r²SCAN+rVV10 gives a slab model of the monoclinic Hf0.5Zr0.5O2 (110) surface (P21/c, free-standing, 8 cation layers) (1 × (2 N replacing 3 O) per 38 Å² on each of the two faces, Hf planes alternating with Zr planes) (remark: not checked against measurements) a mean bond length of N bound to 4 cations (inside the film) of 2.14 Å and a mean Bader charge of N bound to 4 cations (inside the film) of -1.69 e.